Simulation summary

- YOF (space group P-3m1): r²SCAN clamped-ion dielectric permittivity ε(∞) 3.08
- Th3CoAl3Si2 (space group P-62m, no. 189): r²SCAN ρ 7.95 g cm⁻³, E_hull (compound itself excluded from the hull) 52 meV per atom, E_coh 5.31 eV atom⁻¹, density of states at the Fermi level 0.40 per eV per atom
- MgZr2CF4 (space group P-3m1, no. 164): GGA-PBEsol ρ 4.48 g cm⁻³, density of states at the Fermi level 0.16 per eV per atom
- Ta2N (space group P-31m, no. 162): r²SCAN solar absorptance of a flat surface 47 %, visible light transmittance of a 20 nm thick film 8 %